Simulation summary

* Ga$_{6}$NP$_{2}$As$_{3}$ (space group Pm), substitutional Al impurity at the Ga site (site 6 of 6), substitution level 1/12: r2SCAN+rVV10+SOC energy of substitution -0.34 eV
* ScTa$_{4}$Fe$_{5}$ (space group P4/mmm), (110) facet, 8.6 Å slab: HISS (remark: doubtful: it includes the strain energy of another functional's geometry) surface energy per unit area 2.34 J/m²